Compound  Space group  Method  Result
KNa3ThO4  P21/m  the learned potential PET-MAD, at its own relaxed structure and not DFT's  volume from machine-learning force field relaxation without DFT refinement 16.07 Å³/atom; ML-potential formation energy at its own relaxed geometry -2.269 eV/atom; ΔE_hull from MLFF-only structural relaxation 99 meV/atom
H3C–Si–O–Si(O)–NH2 surface dimer under −1% strain  -  PBE  strain and crowding energy E_strain+crowding 0.74 eV per dimer; IP 3.78 eV